We ran harmonic transition-state theory on RPBE//rev-vdW-DF2 on the reaction Ru(chd)(CO)* → Ru(chd)* + CO* on Ru(0001) (chd: 1,3-cyclohexadiene) (remark: an adsorbate's ring lies on the surface, and has nearly left its metal) and found that its log10(k_f/s⁻¹) at 200 °C is 13.0, its log10(k_f/s⁻¹) at 300 °C is 13.1 and its log10(k_f/s⁻¹) at 400 °C is 13.1.

We ran harmonic transition-state theory on optB88-vdW//rev-vdW-DF2 on the reaction MoH2(EtCp)2* + H* → MoH2(EtCp)* + EtCpH* on Mo(110) precovered with 9.1 H per nm² (1.75 nm² cell, EtCpH: 1-ethylcyclopentadiene) (remark: the same calculation in rev-vdW-DF2 missed its lab check on clean surfaces' barriers; an adsorbate's ring lies on the surface, and has nearly left its metal; the barrier may be too low, as DFT didn't follow the whole path; DFT didn't follow the whole path; may be too fast, as any rise to the separated fragments isn't counted) and found that its log10 of the forward rate coefficient in s⁻¹ per surface site at 200 °C, for unit coverages of the reactants is -18.1, its log10 of the forward rate coefficient in s⁻¹ per surface site at 300 °C, for unit coverages of the reactants is -12.8 and its log10 of the forward rate coefficient in s⁻¹ per surface site at 400 °C, for unit coverages of the reactants is -9.0.

We ran harmonic transition-state theory on RPBE//rev-vdW-DF2 on Al(N(CH3)2)* decomposition to Al* and N(CH3)2* on aluminum-terminated NiAl(100) and found that its log10(k_f/s⁻¹) at 200 °C is 5.7, its log10(k_f/s⁻¹) at 300 °C is 7.1, its log10(k_f/s⁻¹) at 400 °C is 8.0 and its 300 °C reverse rate constant per site at unit coverages, log10(k/s⁻¹) is 2.7.

When the reaction Al(CH2CHCH2)(CH3)2* → Al(CH3)2* + CH2CHCH2* on Al-terminated Ni2Al3(10-11) is calculated with harmonic transition-state theory on r2SCAN+rVV10//rev-vdW-DF2 (remark: the same calculation in rev-vdW-DF2 missed its lab check on barriers), the log10(k_f/s⁻¹) at 200 °C is 10.6, the log10(k_f/s⁻¹) at 300 °C is 11.1, the log10(k_f/s⁻¹) at 400 °C is 11.5, the 300 °C reverse rate constant per site at unit coverages, log10(k/s⁻¹) is 8.1 and the log10 of the fraction of gas-phase collisions with the surface that lead to reaction at 300 °C is 0.0.